DFT results

At the ωB97M-V//r²SCAN+rVV10 level, CHF$_{3}$ on H-terminated Si(110), all top-layer Si dangling bonds capped by H (adsorbed as the whole molecule, 0.80 per square nanometre) (remark: not checked against measurements) shows an adsorbate binding energy E$_{b}$ (more negative = stronger binding) of -0.17 eV.
According to r²SCAN+rVV10//rev-vdW-DF2, CH$_{3}$I adsorbed on the Si/Ti termination of Ti$_{5}$Si$_{3}$(0001) (remark: the same calculation in rev-vdW-DF2 missed its lab check; run without spin, with rev-vdW-DF2's change with spin added; the program warned about an electronic state; some starts fell apart, so it may be short-lived) has an adsorption energy ΔE$_{ads}$ (exothermic negative) of -1.28 eV and a ΔE$_{form}$ with CH$_{4}$, HI and H$_{2}$ gases as the energy reference of -0.55 eV.
At the rev-vdW-DF2 level, SiO adspecies on the Si termination of tetragonal MoSi$_{2}$(112) (remark: this method missed its lab check; the surface itself rearranges) shows an adsorption energy ΔE$_{ads}$ (exothermic negative) of -2.44 eV and a ΔE$_{form}$ with H$_{2}$O, SiH$_{4}$ and H$_{2}$ gases as the energy reference of -1.14 eV.
At the RPBE-D3//r²SCAN+rVV10 level, Al(iPr)3 adsorbed on α-cristobalite SiO2(101) with 4.9 single silanols per nm² (adsorbed as the whole molecule, 0.61 per square nanometre) (remark: the same calculation in r2SCAN+rVV10 missed its lab check) shows an adsorbate binding energy E$_{b}$ (more negative = stronger binding) of -1.16 eV.
At the ωB97M-V//r²SCAN+rVV10 level, atomic N on the bare rutile TiO$_{2}$(110) surface (adsorbate surface density 0.87 × 10¹⁸ m⁻²) (remark: not checked against measurements; depends on the slab's thickness; at best metastable, as a reacted form is lower in r2SCAN+rVV10) shows an adsorbate binding energy E$_{b}$ (more negative = stronger binding) of -0.93 eV and an energy of adsorption from half an isolated N$_{2}$ molecule of 4.08 eV.
At the rev-vdW-DF2//r²SCAN+rVV10 level, hydroxylated α-Al$_{2}$O$_{3}$(0001) (15.3 bridging OH per nm²) with adsorbed Ga$_{2}$Cl$_{6}$ (adsorbed as the whole molecule, 0.73 per square nanometre) (remark: not checked against measurements; partly dissociated, with a bond stretched by over 18%; at best metastable, as a reacted form is lower in r2SCAN+rVV10) shows an adsorbate binding energy E$_{b}$ (more negative = stronger binding) of -2.30 eV.
At the rev-vdW-DF2//r²SCAN+rVV10 level, XeF2 adsorbed on 4H-SiC(0001), with one OH on each top Si atom (coverage 1.02 per nm², intact) (remark: not checked against measurements; an idealized termination) shows an adsorbate binding energy E$_{b}$ (more negative = stronger binding) of -0.26 eV.
According to HSE06-D3//r²SCAN+rVV10, adsorbed SiF$_{4}$ on a fluorinated monoclinic ZrO$_{2}$ (-111) surface carrying 18.0 F atoms per nm² (adsorbed as the whole molecule, 0.75 per square nanometre) (remark: not checked against measurements; the surface is metastable, as it has a lower form) has an adsorbate binding energy E$_{b}$ (more negative = stronger binding) of -0.42 eV.
According to ωB97M-V//r²SCAN+rVV10, bare m-HfO$_{2}$(-111) with adsorbed SO$_{2}$ (adsorbed as the whole molecule, 0.76 per square nanometre) (remark: not checked against measurements) has an adsorbate binding energy E$_{b}$ (more negative = stronger binding) of -2.56 eV.
At the r²SCAN+rVV10//rev-vdW-DF2 level, MoH2(EtCp)2 adsorbed on Mo(110) (remark: the same calculation in rev-vdW-DF2 missed its lab check) shows an adsorption energy ΔE$_{ads}$ (exothermic negative) of -5.22 eV and a reaction energy of formation from solid molybdenum, gaseous CH$_{4}$ and gaseous H$_{2}$ of 10.47 eV.
According to r²SCAN+rVV10//rev-vdW-DF2, C$_{2}$H$_{4}$* on TiSi$_{2}$(131) (C54 phase, Si/Ti termination, cell with a < b < c) (remark: the same calculation in rev-vdW-DF2 missed its lab check) has an adsorption energy ΔE$_{ads}$ (exothermic negative) of -1.51 eV and a reaction energy of formation from gaseous CH$_{4}$ and gaseous H$_{2}$ of 1.10 eV.
According to rev-vdW-DF2, HI/W(110) (remark: this method missed its lab check) has an adsorption energy ΔE$_{ads}$ (exothermic negative) of -0.84 eV.
At the r²SCAN+rVV10//rev-vdW-DF2 level, AlCl₂I adsorbed on the Al-terminated (110) surface of γ-TiAl (remark: the same calculation in rev-vdW-DF2 missed its lab check; some starts fell apart, so it may be short-lived; the slab's lower magnetic state isn't used) shows an adsorption energy ΔE$_{ads}$ (exothermic negative) of -2.23 eV and a formation energy relative to Al(s), HCl(g), HI(g) and H$_{2}$(g) of -5.25 eV.
At the rev-vdW-DF2 level, adsorbed O$_{2}$ on clean RuO$_{2}$(110) (adsorbed as the whole molecule, 0.85 per square nanometre) (remark: the same calculation in r2SCAN+rVV10 missed its lab check) shows an adsorbate binding energy E$_{b}$ (more negative = stronger binding) of -1.48 eV.
According to rev-vdW-DF2//r²SCAN+rVV10, PH$_{3}$/a-Si$_{2}$N$_{2}$O (surface groups per nm²: 1.7 NH$_{2}$, 3.4 OH, 3.4 NH) (adsorbed as the whole molecule, 0.85 per square nanometre) (remark: not checked against measurements; one small patch, and a learned potential made the glass; the surface is metastable, as it has a lower form) has an adsorbate binding energy E$_{b}$ (more negative = stronger binding) of -0.29 eV.
According to HSE06-D3//r²SCAN+rVV10, N2 adsorbed on fluorinated wurtzite ZnO(10-10), with 11.9 F per nm² (coverage 0.75 per nm², intact) (remark: not checked against measurements; the surface is metastable, as it has a lower form) has an adsorbate binding energy E$_{b}$ (more negative = stronger binding) of -0.17 eV.
At the optB88-vdW//rev-vdW-DF2 level, SiH2Cl2 adsorbed on Si-terminated ZrSi2(021) (axes c < a < b) (remark: the same calculation in rev-vdW-DF2 missed its lab check) shows an adsorption energy ΔE$_{ads}$ (exothermic negative) of -0.50 eV and a ΔE$_{form}$ with HCl, SiH$_{4}$ and H$_{2}$ gases as the energy reference of -2.15 eV.
At the RPBE-D3//r²SCAN+rVV10 level, BuSH adsorbed on bare Ge(100), with buckled dimers (p(2×2)) (adsorbed as the whole molecule, 0.78 per square nanometre) (remark: the same calculation in r2SCAN+rVV10 missed its lab check) shows an adsorbate binding energy E$_{b}$ (more negative = stronger binding) of -0.99 eV.
At the rev-vdW-DF2 level, Al(acac)(CH3)2 adsorbed on Al-terminated θ-CuAl2(001) (acac: acetylacetonate) (remark: this method missed its lab check) shows an adsorption energy ΔE$_{ads}$ (exothermic negative) of -1.95 eV and a formation energy relative to Al(s), CH$_{4}$(g), H$_{2}$O(g) and H$_{2}$(g) of 2.73 eV.
At the HSE06-D3//r²SCAN+rVV10 level, dicobalt hexacarbonyl tert-butylacetylene adsorbed on amorphous Si3N4 with 4.3 NH2 and 4.3 NH per nm² (adsorbed as the whole molecule, 0.43 per square nanometre) (remark: not checked against measurements; one small patch, and a learned potential made the glass; the surface is metastable, as it has a lower form) shows an adsorbate binding energy E$_{b}$ (more negative = stronger binding) of -0.98 eV.
At the optB88-vdW//rev-vdW-DF2 level, CO adspecies on the Si termination of Mo$_{5}$Si$_{3}$(110) (remark: the same calculation in rev-vdW-DF2 missed its lab check) shows an adsorption energy ΔE$_{ads}$ (exothermic negative) of -1.61 eV and a ΔE$_{form}$ with CH$_{4}$, H$_{2}$O and H$_{2}$ gases as the energy reference of 1.02 eV.
According to ωB97M-V//r²SCAN+rVV10, HBr* on rutile SnO$_{2}$(110) fluorinated with 4.7 on-top and 4.7 bridging F per nm² (adsorbed as the whole molecule, 0.78 per square nanometre) (remark: not checked against measurements; depends on the slab's thickness) has an adsorbate binding energy E$_{b}$ (more negative = stronger binding) of -0.30 eV.
According to r²SCAN+rVV10, SiCl$_{4}$ adsorption on GaN(0001) covered by OH on 0.75 and H$_{2}$O on 0.25 of the top Ga atoms (adsorbed as the whole molecule, 0.95 per square nanometre) (remark: not checked against measurements; partly dissociated, with a bond stretched by over 18%; the slab has an unscreened polarization field; the surface is metastable, as it has a lower form; at best metastable, as a reacted form is lower in r2SCAN+rVV10; a bond of the surface opens) has an adsorbate binding energy E$_{b}$ (more negative = stronger binding) of -0.76 eV.
According to RPBE-D3//r²SCAN+rVV10, AlCl₃ adsorbate on an AlN(101̄0) slab whose top Al each carry one F and whose top N each carry one H (1.08 intact molecules per nm²) (remark: not checked against measurements; counts from the monomer, though the vapour can be largely dimers) has an adsorbate binding energy E$_{b}$ (more negative = stronger binding) of -1.10 eV.
At the RPBE//rev-vdW-DF2 level, SiH$_{3}$CH$_{2}$CHCH$_{2}$ on δ-Ni$_{2}$Si(100), Ni-terminated, in the b < a < c axis setting (remark: the same calculation in rev-vdW-DF2 missed its lab check) shows an adsorption energy ΔE$_{ads}$ (exothermic negative) of -1.63 eV and a ΔE$_{form}$ with CH$_{4}$, SiH$_{4}$ and H$_{2}$ gases as the energy reference of 1.74 eV.
At the ωB97M-V//r²SCAN+rVV10 level, SiMe2(NMe2)2 adsorbed on a free monolayer of h-BN (adsorbed as the whole molecule, 0.74 per square nanometre) (remark: not checked against measurements) shows an adsorbate binding energy E$_{b}$ (more negative = stronger binding) of -0.60 eV.
According to r²SCAN+rVV10//rev-vdW-DF2, SiH3CH2CHCH2 adsorbed on Si-terminated IrSi(011) (axes b < a < c) (remark: the same calculation in rev-vdW-DF2 missed its lab check; a pose with a barely broken bond is lower; some starts fell apart, so it may be short-lived) has an adsorption energy ΔE$_{ads}$ (exothermic negative) of -1.49 eV and a ΔE$_{form}$ with CH$_{4}$, SiH$_{4}$ and H$_{2}$ gases as the energy reference of 1.91 eV.
At the r²SCAN+rVV10//rev-vdW-DF2 level, CO-precovered Ru(0001) (5.9 CO per nm²) with adsorbed RuO$_{4}$ (surface cell area 1.02 nm²) (remark: the same calculation in rev-vdW-DF2 missed its lab check on clean surfaces; a pose with a barely broken bond is lower; an adsorbed state may be short-lived; it may split as it lands) shows an adsorption energy ΔE$_{ads}$ (exothermic negative) of -3.28 eV.
According to ωB97M-V//r²SCAN+rVV10, WF$_{6}$ on clean β-Ga$_{2}$O$_{3}$(010) (adsorbed as the whole molecule, 0.73 per square nanometre) (remark: not checked against measurements; the surface is metastable, as it has a lower form; at best metastable, as a reacted form is lower in r2SCAN+rVV10; a bond of the surface opens) has an adsorbate binding energy E$_{b}$ (more negative = stronger binding) of -2.74 eV.
At the r²SCAN+rVV10//rev-vdW-DF2 level, atomic I adsorbed on Si-terminated TaSi2(10-12) precovered with 6.5 I per nm² (surface cell area 1.53 nm²) (remark: the same calculation in rev-vdW-DF2 missed its lab check on clean surfaces; the search may have missed a lower arrangement of the layer) shows an adsorption energy ΔE$_{ads}$ (exothermic negative) of -1.24 eV.
At the ωB97M-V//r²SCAN+rVV10 level, ZnEt2 adsorbed on fluorinated bixbyite Y2O3(111), with 3.1 bridging F per nm² (adsorbed as the whole molecule, 0.52 per square nanometre) (remark: not checked against measurements) shows an adsorbate binding energy E$_{b}$ (more negative = stronger binding) of -1.37 eV.